Simulation summary

Compound	Space group	Case	Theory	Calculated VBM–CBM gap [eV]	expt.
Mo₃Cu	Pm-3n	-	r²SCAN+rVV10	0.00	-
CuInGe₂O₆	R3	-	r²SCAN+rVV10	0.00	-
2H-WSe₂	-	at 1.5 GPa	rev-vdW-DF2	0.85	WSe2 (layer-type, P63/mmc) at ambient pressure: band gap = 1.2 eV
AgCdGaSe₃	Cm	at the lattice parameters of AgCdInSe₃	HSE12	1.02	-